Simulation summary

[PET-MAD-S 1.6 (machine-learned potential)] In4AsP2N (space group P-42m): bulk modulus = 75 GPa
[GFN1-xTB (tight binding)] aluminum gallium arsenide Al₂GaAs₃ (space group #9): bulk modulus = 64 GPa
[PBE+D3(BJ)] Cd4S3O (space group P-43m): bulk modulus = 66 GPa
[DFT-PBE] Hf₄C₃N (space group #221): bulk modulus = 249 GPa